DFT results

r2SCAN ΔSCF on r2SCAN+rVV10 geometries predicts that a C atom (in a molecule with no bond to the surface; bonded to O and 2 C; one of 4 alike) of intact adsorbed Ni(acac)2 on α-cristobalite SiO2(101) slab with single (Q3) silanols at a coverage of 4.9 nm⁻² (θ = 0.61 nm⁻²) (remark: its lab check passed, but had no case like this; less sure, as electrons probably drifted into a level that the hole pulls down) has a BE(C 1s) relative to E_vac of the surface prior to adsorption (single-line experimental calibration) of 292.53 eV.
PBEsol ΔSCF on r2SCAN+rVV10 geometries gives a C atom (bonded to 3 H and C; C-C 1.52 Å) of intact adsorbed AlEt3 on fluorinated monoclinic HfO2(-111), with 18.3 F per nm² (coverage 0.76 per nm²) (remark: its lab check passed, but had no case like this; the surface is metastable, as it has a lower form; partly dissociated, with a bond stretched by over 18%; a bond of the surface opens) a BE(C 1s) relative to E_vac of the surface prior to adsorption (single-line experimental calibration) of 290.60 eV.
HSE06 ΔSCF on r2SCAN+rVV10 geometries gives a C atom (in C2H3O2; bonded to 3 H and C) of reacted acetic acid (split into C2H3O2 (on Al) and H (on O)) on bare alpha-Al2O3 (1-102) (θ = 0.82 nm⁻²) (remark: other products may be lower) a BE(C 1s) relative to E_vac of the surface prior to adsorption (single-line experimental calibration) of 290.88 eV.
r2SCAN ΔSCF on r2SCAN+rVV10 geometries predicts that a C atom (in C12H29N3Ta; bonded to 2 H, N and C; one of 4 alike) of the adsorbed product of the step N-H* + Ta(NtBu)(NEt2)3 → N-Ta(NtBu)(NEt2)2* + HNEt2 on β-Si3N4(0001) surface with 6.0 NH2 and 6.0 NH groups per nm² (θ = 0.67 nm⁻²) (remark: its lab check passed, but had no case like this; the product may have lower forms) has a BE(C 1s) relative to E_vac of the surface prior to adsorption (single-line experimental calibration) of 290.00 eV.